Calculations on the (100) surface of La3CoBi (I4/mcm) (11.2 Å film) with HSE06 hybrid DFT (remark: doubtful: it includes the strain energy of another functional's geometry) yield a surface formation energy of 0.79 J/m2.
Calculations on the (010) surface of monoclinic Y$_2$ScGaN$_4$ (C2/m) (8.1 Å thick film) with r2SCAN meta-GGA yield a surface formation energy of 2.26 J/m2.
Calculations on the (010) surface of monoclinic LaNbO$_4$ (P2/c) (17.0 Å thick film) with SevenNet-0 (machine-learned potential) yield a surface formation energy of 0.78 J/m2.
With PET-OMat-S+D3(BJ) (machine-learned potential), we obtain for the (100) surface of tetragonal MgCd$_4$S$_3$Te$_2$ (I-4m2) (4.3 Å thick film) a surface formation energy of 0.41 J/m2.
Calculations on the (110) surface of tetragonal HgGeSb$_2$ (I-42d) (6.7 Å thick film) with GAM yield a surface formation energy of 0.28 J/m2.
With DFT (PBEsol), we obtain for the (110) surface of tetragonal Ca$_3$Pd$_2$Ag (P4/mmm) (10.0 Å thick film) a surface formation energy of 0.73 J/m2.
Calculations on the (110) surface of Fe2PtPd (P4/mmm) (9.5 Å film) with DFT (PBEsol) yield a surface formation energy of 2.37 J/m2.
Calculations on the (11-20) surface of hexagonal Ba$_3$Sr (P-6m2) (4.3 Å thick film) with HSE06 hybrid DFT (remark: doubtful: it includes the strain energy of another functional's geometry) yield a surface formation energy of 0.33 J/m2.
With SevenNet-0 (machine-learned potential), we obtain for the (010) surface of Ta5Mo (Cmmm) (20.8 Å film) a surface formation energy of 2.68 J/m2.
Calculations on the (110) surface of V2MoPd (P4/mmm) (8.7 Å film) with r2SCAN meta-GGA yield a surface formation energy of 2.26 J/m2.
Calculations on the (10-10) surface of trigonal CaMgPt$_2$Al$_2$ (P-3m1) (3.8 Å thick film) with DFT-LDA (remark: doubtful: it includes the strain energy of another functional's geometry) yield a surface formation energy of 1.79 J/m2.
With DFT-LDA, we obtain for the (001) surface of tetragonal Li$_2$Cu$_2$TiS$_4$ (I-42m) (5.6 Å thick film) (remark: doubtful: it includes the strain energy of another functional's geometry) a surface formation energy of 0.60 J/m2.
With r2SCAN meta-GGA, we obtain for the (110) surface of TiNi4Al5 (P4/mmm) (8.1 Å film) a surface formation energy of 1.79 J/m2.
Calculations on the (010) surface of monoclinic Cd$_5$HgO$_6$ (C2/m) (15.0 Å thick film) with optPBE-vdW (remark: doubtful: it includes the strain energy of another functional's geometry) yield a surface formation energy of 1.36 J/m2.
With WC, we obtain for the (100) surface of tetragonal Nb$_6$NiCu (I4/mmm) (4.6 Å thick film) (remark: doubtful: it includes the strain energy of another functional's geometry) a surface formation energy of 2.38 J/m2.
With DFT-LDA, we obtain for the (0001) surface of rhombohedral Fe$_6$ZrGe$_4$ (R-3m) (6.6 Å thick film) (remark: not the ground state; doubtful: it includes the strain energy of another functional's geometry) a surface formation energy of 1.99 J/m2.
With r2SCAN+rVV10, we obtain for the (100) surface of FePd3Cu (Cmcm) (7.8 Å film) a surface formation energy of 2.13 J/m2.
With r2SCAN meta-GGA, we obtain for the (100) surface of orthorhombic Ba$_5$SSe$_4$ (Immm) (9.2 Å thick film) a surface formation energy of 0.67 J/m2.
Calculations on the (11-20) surface of rhombohedral YAgOSe (R-3m) (5.9 Å thick film) with r2SCAN+rVV10 (remark: doubtful: the cells may differ in a second way, such as a distortion that only some of them made, so their differences needn't come from the stated change) yield a surface formation energy of 0.89 J/m2.
Calculations on the (100) surface of monoclinic Ag$_3$Al (C2/m) (10.0 Å thick film) with OFR2 (remark: doubtful: it includes the strain energy of another functional's geometry) yield a surface formation energy of 1.14 J/m2.
Calculations on the (001) surface of orthorhombic In$_2$VO$_5$ (Cmcm) (10.3 Å thick film) with DFT (PBEsol) yield a surface formation energy of 0.60 J/m2.
With HSE06 hybrid DFT, we obtain for the (10-10) surface of Cs2BiF6 (P-3m1) (22.4 Å film) (remark: doubtful: it includes the strain energy of another functional's geometry) a surface formation energy of 0.13 J/m2.
Calculations on the (010) surface of monoclinic LaYO$_4$ (Cm) (4.0 Å thick film) with r2SCAN+D3(BJ) yield a surface formation energy of 1.18 J/m2.
With r2SCAN meta-GGA, we obtain for the (11-20) surface of rhombohedral CoPt$_2$Cu (R3m) (5.3 Å thick film) a surface formation energy of 2.05 J/m2.